DFT results

* Si5Ge in P3m1: r2SCAN lowest Γ-point phonon frequency excluding acoustic modes (imaginary reported as negative) 91.29 cm^-1
* cubic BN, applied [110]–[001] shear of +4.5%: GFN1-xTB (tight binding) lowest Γ-point phonon frequency excluding acoustic modes (imaginary reported as negative) 955.2 cm^-1